Simulation summary

In₂GaAl₂BAs₆ (Cm) was studied in r²SCAN, where its calculated band gap equals 0.4 eV.

RbIF(101) surface (I4/mmm) (8.1 Å film) was studied in PBEsol, where its surface energy equals 0.2 J m⁻².

Within r²SCAN, a neutral Se antisite on the S site (Se_S) (site 1 of 2) in Pb₆S₂Se₃Te (P3m1) (36-atom cell, from the pure elements) is found to have a formation enthalpy of 0.0 eV.

Within r²SCAN, CsRbPdSe₂(100) surface (Imm2) (11.5 Å film) is found to have an ionisation energy of 2.6 eV.